First-principles data

a single Sn adatom at an A step (with a square microfacet) of Hf(0001) by PBEsol -> distance to the nearest Hf atom (at the step's foot) 2.98 Å, magnitude of its Hirshfeld spin moment (at the step's foot) 0.00 μB